DFT results

At the DFT-r2SCAN level, an O atom (bonded to 2 In and 1 Ga; 3.46 Å from the defect) at interstitial H (charge -1; as H on metal; nearest metals Ga at 1.6 Å, In at 2.5 Å, In at 2.8 Å, In at 3.0 Å and Ga at 3.2 Å) in amorphous In-Ga mixed oxide with a molar In-to-Ga ratio of 2:1 (remark: such values missed their lab check; a learned potential made the glass; usually not the lowest form at this charge) shows a quadrupole coupling C_Q of ¹⁷O of 3.68 MHz and a field-gradient asymmetry η of 0.12.

According to DFT-r2SCAN, an O atom (bonded to 2 In and 2 Zn at 1.89 to 2.32 Å) in amorphous In-Zn mixed oxide with a molar In-to-Zn ratio of 2:1 (sample 7, generated by quenching, no defect introduced) (remark: such values missed their lab check; a learned potential made the glass) has a quadrupole coupling C_Q of ¹⁷O of 2.68 MHz and a field-gradient asymmetry η of 0.34.

According to DFT-r2SCAN, an O atom (bonded to 3 Ga at 1.85 to 1.93 Å) in amorphous Ga-Zn oxide (Ga:Zn = 5:1) (defect-free, quenched sample 7) (remark: such values missed their lab check; a learned potential made the glass) has a quadrupole coupling C_Q of ¹⁷O of 5.00 MHz and a field-gradient asymmetry η of 0.36.

According to HSE06 on r2SCAN geometries, an O atom (bonded to 1 In and 2 Ga at 1.84 to 2.09 Å) in amorphous In-Ga mixed oxide with a molar In-to-Ga ratio of 1:2 (sample 4, generated by quenching, no defect introduced) (remark: such values missed their lab check; a learned potential made the glass) has a quadrupole coupling C_Q of ¹⁷O of 5.11 MHz.

At the HSE06 on r2SCAN geometries level, an O atom (bonded to 3 Ga; 2.82 Å from the defect) at an O vacancy holding one H (charge +1; as H on metal; the missing O was bonded to 2 Ga and 1 Zn; nearest metals Ga at 1.6 Å, Zn at 2.4 Å, Ga at 2.4 Å, Ga at 3.1 Å and Ga at 3.1 Å) in amorphous Ga-Zn oxide (Ga:Zn = 2:1) (remark: such values missed their lab check; a learned potential made the glass) shows a quadrupole coupling C_Q of ¹⁷O of 5.88 MHz.

At the DFT-r2SCAN level, an O atom (bonded to 1 In and 2 Ga; to 1 In and 3 Ga without the defect; 2.86 Å from the defect) at an O vacancy (charge 0; the missing O was bonded to 1 In and 2 Ga; nearest metals In at 1.8 Å, Ga at 1.8 Å, Ga at 3.0 Å, Ga at 3.1 Å and Ga at 3.5 Å) in amorphous In-Ga mixed oxide with a molar In-to-Ga ratio of 1:5 (remark: such values missed their lab check; a learned potential made the glass) shows a quadrupole coupling C_Q of ¹⁷O of 2.98 MHz and a field-gradient asymmetry η of 0.35.

According to HSE06 on r2SCAN geometries, an O atom (bonded to 1 In, 1 Ga and 1 Zn at 1.82 to 2.31 Å) in amorphous In-Ga-Zn oxide (In:Ga:Zn = 3:2:1) (defect-free, quenched sample 5) (remark: such values missed their lab check; a learned potential made the glass) has a quadrupole coupling C_Q of ¹⁷O of 4.22 MHz.